Q: What does r2SCAN give for hydrogen interstitial impurity at the Σ75 asymmetric boundary in bcc molybdenum ((3 -4 0)/(2 -11 10), 52.2° misorientation) (MLIP stability rank 24/210 (rank 1 most stable), solute coverage 0.67 atoms/nm²)?
A: The d$_{min}$(H-Mo) is 1.91 Å, the Bader partial charge on the H solute is -0.52 e and the V$_{Vor}$ of solute H is 10.9 Å^3.